Compound	Symmetry	System	Functional	Shortest B-B distance (among the unstrained crystal's neighbours, at the highest stress) [Å]	Longest B-B distance (among the unstrained crystal's neighbours, at the highest stress) [Å]	Shortest Ti-B distance (among the unstrained crystal's neighbours, at the highest stress) [Å]	Longest Ti-B distance (among the unstrained crystal's neighbours, at the highest stress) [Å]
titanium diboride	P6/mmm, No. 191	AlB2-type phase, under pure shear stress on (10-10) along [-12-10]	r²SCAN	1.62	2.03	2.24	2.56